Calculated properties

Ca2HfS4 in I4/mmm by MACE-MPA-0 (machine-learned potential) (remark: without LO-TO splitting) => highest phonon wavenumber at q = 0 (without LO–TO splitting) 403 cm^-1
CaPdRhP2 in I-4m2 by DFT (LDA) => ΔH_f -1.0 eV per atom
CsIrTe2 in R-3m, +2.25% uniaxial strain along [0001] by hybrid DFT (HSE06) => computed minimum direct energy gap 1.655 eV
Ag2Al3 in P-3m1 by DFT (r2SCAN) => mean density of states in a window of roughly ±0.2 eV centred on E_F 0.262 states/eV per atom